Simulation summary

* reaction 3 RhF6(g) + 17/2 SiH4(g) → Rh3Si4(s) + 9/2 SiF4(g) + 17 H2(g): optB88-vdW//rev-vdW-DF2 (remark: this method missed its lab check, putting depositions too far uphill) electronic reaction energy -49.95 eV, reaction free energy with each gas at 1 bar (200 °C) -55.19 eV, reaction free energy with each gas at 1 bar (300 °C) -56.19 eV, reaction free energy with each gas at 1 bar (400 °C) -57.22 eV